{"compound": "ordered WSe0.5STe0.5", "space_group": "Cm", "method": "SCAN", "remark": "doubtful: it includes the strain energy of another functional's geometry", "formation energy referenced to the Imm2 phases of W2S3Te and W2Se3Te [meV per atom]": 6.005}
{"compound": "ordered WSe1.25S0.25Te0.5", "space_group": "Cm", "method": "DFT-HSE06", "remark": "doubtful: it includes the strain energy of another functional's geometry", "formation energy referenced to the Imm2 phases of W2S3Te and W2Se3Te [meV per atom]": 5.064}